First-principles data

## cubic NiGe2F6 (Pa-3)
r2SCANh results
mean atomic volume: 16.2 Å³ per atom

## trigonal Sn4Ta3Hf6C6(0001) surface (P-3m1)
LDA results
surface energy σ: 0.70 J/m²